Simulation summary

Ir(211) with adsorbed CCHCH2CCCH2CH2CHO
functional: rev-vdW-DF2
d_min(C–Ir), adsorbate C to surface Ir: 2.00 Å
d_min(O–Ir), adsorbate O to surface Ir: 1.95 Å
max. C-C bond length (adsorbate): 1.54 Å
C–O bond length in the adsorbate: 1.40 Å

Al/Ir-terminated IrAl(110) with adsorbed CH3CCHCCH2
functional: rev-vdW-DF2
d_min(C–Ir), adsorbate C to surface Ir: 2.06 Å
d_min(C–Al), adsorbate C to surface Al: 2.26 Å
max. C-C bond length (adsorbate): 1.51 Å

C2 adsorbed on Si-terminated IrSi(011) (axes b < a < c)
functional: rev-vdW-DF2
d_min(C–Ir), adsorbate C to surface Ir: 1.96 Å
d_min(C–Si), adsorbate C to surface Si: 1.84 Å
C-C bond length of the adsorbed species: 1.28 Å